Computed values

Ti2Nb4TaC7 (space group No. 166) by HSE06 hybrid DFT → electronic DOS in a window of about ±0.4 eV centered on the Fermi energy 0.252 states/eV per atom